We ran HSEsol on monoclinic YIn₁₅Te₈Se₁₆ (space group No. 8) and found that its calculated fundamental gap including spin–orbit effects is 2.06 eV, its crystal density is 4.93 g/cm3 and its ΔE vs. competing phases is 38 meV atom⁻¹. We ran r2SCAN+rVV10 on the rhombohedral Sb₂AsTe(101̄7) surface (space group No. 166) (remark: perhaps lowered by a distortion) and found that its specific surface energy is 0.33 J/m^2. When monoclinic Fe₃Si₂O₈ (space group No. 14) is calculated with r2SCAN, the calculated band gap is 0.18 eV. When triclinic KBiCu₂S₃ (space group No. 2) is calculated with r2SCAN+rVV10, the magnetic moment is 0.00 μB/atom. When triclinic Fe₁₉Si₁₂O₄₈ (space group No. 2) is calculated with r2SCAN+U, the atomic volume is 11.0 Å3/atom. We ran r2SCAN on hexagonal CeNiAl (space group No. 189) and found that its transport spin polarization (negative if minority spins dominate) is 0.00 %, its smallest principal plasma frequency is 1.50 eV, its largest principal plasma frequency is 2.66 eV, its resistivity scaling figure of merit ρ_0 × λ is 30.0 10⁻¹⁶ Ω m², its ρλ figure of merit along the optimum axis is 15.9 10⁻¹⁶ Ω m² and its ρλ along the worst axis is 53.7 10⁻¹⁶ Ω m². We ran r2SCAN on Co4Ga3Ge (space group R3) and found that its atomic volume is 12.2 Å3/atom. When orthorhombic Sr₂MoO₅ (space group No. 62) is calculated with r2SCAN+rVV10, the magnetic moment is 0.00 μB/atom. When monoclinic CoAlGe (space group No. 11) is calculated with r2SCAN, the atomic volume is 14.4 Å3/atom. We ran r2SCAN on monoclinic Sr₂GdRuO₆ (space group No. 14) and found that its magnetic moment is 0.00 μB/atom. When cubic Pt₇Ga (space group No. 225) is calculated with r2SCAN, the crystal density is 19.65 g/cm3, the ΔE vs. competing phases is 13 meV atom⁻¹, the cohesive energy of the solid is 5.53 eV atom⁻¹ and the total DOS at the Fermi energy is 1.25 per eV per atom. When the orthorhombic BaLu₂Te₄(100) surface (space group No. 62) is calculated with r2SCAN+rVV10, the E_vac − E_VBM is 4.39 eV. When tetragonal ordered Mg₀.₅Cd₀.₅Te (space group No. 115) is calculated with HSE06, the calculated band gap is 2.31 eV. When L10 NbIr is calculated with r2SCAN, the magnetic moment is 0.00 μB/atom. We ran HSE06 on InGaSe3 (space group P61) and found that its heat of formation is -0.69 eV atom⁻¹. We ran r2SCAN on the wolframite-type indium orthoniobate(010) surface and found that its E_vac − E_VBM is 7.30 eV.